RuP4 [P41212], temperature: 600, grain: 50
functional: DFT (r2SCAN)
κ_L,c(600 K) from DFT (r2SCAN) + phonon BTE: 7.25 W m-1 K-1